Simulation summary

Calculations on a Mo atom (bonded to 6 F, and to Ti of the surface) of intact adsorbed MoF6 on TiN(111) with a complete O monolayer at the would-be N positions and 1/3 ML of H bound to O (adsorbate coverage of 1.08 per nm²) with r2SCAN+rVV10 (remark: an idealized termination; may be in another magnetic state; a bond of the surface opens) yield a minimum Mo–F bond length of 1.84 angstrom, a d_max(Mo–F) of 2.12 angstrom, a r(Mo_ads–Ti_surf) of 2.53 angstrom and a z − z(top heavy atom of the adsorbate-free surface) of 3.5 angstrom.
With r2SCAN+rVV10, we obtain for a Mo atom (bonded to 6 F, and to Ru of the surface) of intact adsorbed MoF6 on bare RuAl(110) (coverage 1.00 per nm²) (remark: partly dissociated, with a bond stretched by over 18%; at best metastable, as a reacted form is lower) a minimum Mo–F bond length of 1.88 angstrom, a d_max(Mo–F) of 2.26 angstrom, a r(Mo_ads–Ru_surf) of 2.30 angstrom and a z − z(top heavy atom of the adsorbate-free surface) of 1.9 angstrom.
With r2SCAN+rVV10, we obtain for a Mo atom (in F4Mo; bonded to 4 F, and to 3 O of the surface) of reacted MoF6 (split into F4Mo (on Al and O) and 2 × F (on Al)) on Al2O3(0001) (α phase, clean surface) (adsorbate coverage of 0.73 per nm²) (remark: other products may be lower) a minimum Mo–F bond length of 1.82 angstrom, a d_max(Mo–F) of 2.18 angstrom, a shortest Mo(adsorbate)–O(surface) bond length of 1.83 angstrom, a max. Mo-O bond length (adsorbate-substrate) of 2.14 angstrom and a z − z(top heavy atom of the adsorbate-free surface) of 1.5 angstrom.
With r2SCAN+rVV10, we obtain for a Mo atom (in F4Mo; bonded to 4 F, and to Co of the surface) of reacted MoF6 (split into F4Mo (on Co and Si) and 2 × F (on Si)) on pristine CoSi2(111) terminated by a complete Si–Co–Si triple layer (adsorbate coverage of 0.91 per nm²) (remark: other products may be lower) a minimum Mo–F bond length of 1.84 angstrom, a d_max(Mo–F) of 2.19 angstrom, a r(Mo_ads–Co_surf) of 2.23 angstrom and a z − z(top heavy atom of the adsorbate-free surface) of 2.0 angstrom.